Simulation summary

MgYRh in P-62m; DFT (PBEsol); bulk modulus: 88 GPa
La$_5$Ca in P4/mmm, no. 123; DFT (PBEsol); bulk modulus: 25 GPa
Al$_7$Cu$_2$Co$_5$ in P4/mmm, no. 123; HSE06 hybrid DFT; bulk modulus: 172 GPa
Ag2AlGaCl2Br6 in P1; PET-OMat-S (machine-learned potential); bulk modulus: 5 GPa
Cu2HfSSe2 in C2/m; DFT (PBEsol); bulk modulus: 58 GPa
Mg2Pt3Al in Cmmm; DFT (PBEsol); bulk modulus: 154 GPa
Mo$_3$Ta$_3$C$_4$N$_2$ in P2, no. 3; r2SCAN meta-GGA; bulk modulus: 347 GPa
Au2Ag3 in C2/m; MACE-MPA-0 (machine-learned potential); bulk modulus: 98 GPa
Rh$_8$W in I4/mmm, no. 139; MACE-MPA-0 (machine-learned potential); bulk modulus: 282 GPa
SnPd$_8$As$_2$ in P$\bar{1}$, no. 2; PET-MAD-S 1.6 (machine-learned potential); bulk modulus: 142 GPa
SnGaPtBaGe in Aem2, no. 39; PET-OMAD-S (machine-learned potential); bulk modulus: 72 GPa
In$_2$Ag$_{13}$ in P$\bar{1}$, no. 2; PET-OMAD-S (machine-learned potential); bulk modulus: 105 GPa
Sr3Mg2Al4 in C2/m; SevenNet-0 (machine-learned potential); bulk modulus: 33 GPa
monoclinic Al1 Ga1 In2 Se3 Te1 in Pm, no. 6; MACE-MPA-0+D3(BJ) (machine-learned potential); bulk modulus: 21 GPa
ZnSi$_2$O$_5$ in Cmcm, no. 63; DFT (PBEsol); bulk modulus: 192 GPa
Cr$_2$SrK$_2$O$_8$ in R$\bar{3}$m, no. 166; PET-OMAD-S (machine-learned potential); bulk modulus: 41 GPa
In3GaSc2P6 in C222; PET-OMAD-S (machine-learned potential); bulk modulus: 68 GPa
Al$_2$InZr in I$\bar{4}$m2, no. 119; PET-MAD-S 1.6 (machine-learned potential); bulk modulus: 93 GPa
TiZr3Pd2 in P4mm; DFT (PBEsol); bulk modulus: 139 GPa
Cu$_5$ZrSc$_4$ in P4/mmm, no. 123; MACE-MPA-0 (machine-learned potential); bulk modulus: 84 GPa
RbMn3Cr2S8 in C2/m; SevenNet-l3i5 (machine-learned potential); bulk modulus: 15 GPa
Ti2Sn3S6Se4 in C2/m; rVV10; bulk modulus: 34 GPa
Cu$_9$Ag in Pmmm, no. 47; DFT (PBEsol); bulk modulus: 161 GPa
Pt$_2$CoRh in R$\bar{3}$m, no. 166; DFT (PBEsol); bulk modulus: 270 GPa
Sc4RuZnGa2 in R-3m; DFT (PBEsol); bulk modulus: 103 GPa
Ga$_3$AlInP$_3$As$_2$ in Cm, no. 8; PET-MAD-S 1.6 (machine-learned potential); bulk modulus: 70 GPa
GaAl$_3$Mg$_2$O$_8$ in R$\bar{3}$m, no. 166; DFT (PBEsol); bulk modulus: 188 GPa
ZrSc$_3$Mg$_2$ in P4/mmm, no. 123; PET-MAD-S 1.6 (machine-learned potential); bulk modulus: 52 GPa
WSb$_2$S in C2/m, no. 12; MACE-MPA-0 (machine-learned potential); bulk modulus: 35 GPa
Mg$_2$STe in I$\bar{4}$2d, no. 122; PBEsol+D3; bulk modulus: 47 GPa
Ca2Zn2SiGe in P-6m2; DFT (PBEsol); bulk modulus: 57 GPa
C$_4$N$_2$H$_{12}$Cl in P2$_1$/c, no. 14; r2SCAN meta-GGA; bulk modulus: 13 GPa